Calculated properties

bare TiN(100) versus amorphous SiO2 with 4.1 OH per nm², initial uptake of bis(ethylbenzene)molybdenum after the inhibitor ethanol (100 Pa; a full layer wherever it stays), precursor at 10 Pa | transition-state theory on r2SCAN+rVV10 (no better than guessing on published processes) (remark: this method missed its lab check on sticking probabilities; first steps on ideal surfaces, not a film's selectivity; one patch of a glass that a learned potential made; the limits are for a further step that takes 1 s or no time; the slab has a lower form; this approach missed its lab check on selectivity; uptake on SiO2 is rough; uptake on TiN(100) is rough) | lower limit of log10(uptake rate on TiN(100) / uptake rate on SiO2) at 150 °C: -19.7 | lower limit of log10(uptake rate on TiN(100) / uptake rate on SiO2) at 250 °C: -15.8 | lower limit of log10(uptake rate on TiN(100) / uptake rate on SiO2) at 350 °C: -13.1 | upper limit of the base-10 logarithm of the uptake rate on TiN(100) relative to SiO2 at 150 °C: -18.2 | upper limit of the base-10 logarithm of the uptake rate on TiN(100) relative to SiO2 at 250 °C: -12.0 | upper limit of the base-10 logarithm of the uptake rate on TiN(100) relative to SiO2 at 350 °C: -7.7